Computed values

Task: estimate the r2SCAN+rVV10 result for AlY4At5 (No. 12).
Answer: electronic DOS at the Fermi energy 0.41 per eV per atom

Task: estimate the r²SCAN result for Ba3Pt3Zn2 (Cmcm).
Answer: average partial charge on barium by Bader partitioning 1.24 e, average partial charge on platinum by Bader partitioning -1.29 e and average partial charge on zinc by Bader partitioning 0.07 e